Simulation summary

We ran HSE06 on CaCuHf$_{3}$Pt$_{3}$SbSn$_{3}$ in R3m, no. 160 and found that its calculated E$_{gap}$ is 0.48 eV.

We ran r2SCAN on CsAgF2 in P4/mmm and found that its calculated E$_{gap}$ is 0.94 eV.

When Ge$_{3}$Si$_{4}$Sn in I$\bar{4}$2m, no. 121 is calculated with HSE06, the calculated E$_{gap}$ is 1.06 eV.

When AgAl3Sb2Te2 in Pmc21 is calculated with r2SCAN+rVV10, the calculated E$_{gap}$ is 1.34 eV.

We ran HSE06 on BiHLa$_{4}$O$_{3}$Te in Pmm2, no. 25 (remark: without spin-orbit coupling) and found that its calculated E$_{gap}$ is 0.27 eV.

We ran r2SCAN on Mg$_{9}$N$_{8}$Zn$_{3}$ in P4/mmm, no. 123 and found that its calculated E$_{gap}$ is 1.49 eV.

When AlAsO$_{4}$ in I4$_{1}$md, no. 109 is calculated with HSE06, the calculated E$_{gap}$ is 2.90 eV.

When BONH2 in P212121 is calculated with HSE06+D3, the calculated E$_{gap}$ is 5.67 eV.

We ran r2SCAN on LiCu2S2 in I-42d and found that its calculated E$_{gap}$ is 0.00 eV.

We ran r2SCAN+rVV10 on AsBrGaH in P3m1, no. 156 and found that its calculated E$_{gap}$ is 1.44 eV.

When Al$_{2}$As$_{4}$GeMg in I$\bar{4}$, no. 82 is calculated with r2SCANh, the calculated E$_{gap}$ is 1.40 eV.

When O$_{4}$TeZn in Cmmm, no. 65 is calculated with G0W0 with spin-orbit coupling, the calculated E$_{gap}$ is 2.61 eV.

We ran HSE06 on AlN$_{3}$Ra$_{3}$ in P6$_{3}$/m, no. 176 and found that its calculated E$_{gap}$ is 0.50 eV.

When MgS$_{2}$Zn in Pmc2$_{1}$, no. 26 is calculated with HSE06, the calculated E$_{gap}$ is 3.83 eV.

We ran HSE06 on rhombohedral Sb$_{2}$Se$_{3}$ and found that its calculated E$_{gap}$ is 0.32 eV. When Sb2Se3 (phase not stated) is measured, the band gap is 1.2 eV (direct, approximate value).

When AlO$_{10}$Ta$_{2}$Tl$_{2}$V in Pna2$_{1}$, no. 33 is calculated with r2SCAN, the calculated E$_{gap}$ is 2.60 eV.